Simulation summary

Task: estimate the ωB97X-V result for the encounter complex in the gas-phase protolytic reaction of ReCl5 with HCOOH yielding Re(HCOO)Cl4 and HCl (triplet).
Answer: H–Cl distance (bond formed in the reaction) 1.99 angstrom and MBO of the H–Cl bond that forms in the reaction 0.19

Task: estimate the ωB97X-D3(BJ) result for the transition state of the gas-phase silylation Ni(tmeda)Cl2 + SiH4 → Ni(tmeda)(SiH3)Cl + HCl (singlet path; tmeda: tetramethylethylenediamine).
Answer: r(H–Cl) for the bond being formed 1.80 angstrom and BO_Mayer(H–Cl) of the forming bond 0.30

Q: What does ωB97X-D3(BJ) give for the encounter complex in the gas-phase protolytic reaction of Ti(CH3)Cl3 with HCOOH yielding Ti(HCOO)(CH3)Cl2 and HCl (singlet)?
A: The H–Cl distance (bond formed in the reaction) is 2.06 angstrom and the MBO of the H–Cl bond that forms in the reaction is 0.16.

Task: estimate the ωB97X-D3(BJ) result for the transition state for the gas-phase protolysis reaction SnCl4 + CH3SH → Sn(CH3S)Cl3 + HCl (singlet path).
Answer: r(H–Cl) for the bond being formed 1.58 angstrom and BO_Mayer(H–Cl) of the forming bond 0.44

Task: estimate the ωB97X-D3(BJ) result for the encounter complex in the gas-phase protolytic reaction of Sn(CH3O)Cl with CH3OH yielding Sn(CH3O)2 and HCl (singlet).
Answer: H–Cl distance (bond formed in the reaction) 3.47 angstrom and MBO of the H–Cl bond that forms in the reaction 0.00

Task: estimate the ωB97X-D3(BJ) result for the gas-phase protonolysis transition state [VOCl3 + (CH3)2NNH2 → VO(CH3N(CH3)NH)Cl2 + HCl] (singlet path).
Answer: r(H–Cl) for the bond being formed 1.70 angstrom and BO_Mayer(H–Cl) of the forming bond 0.45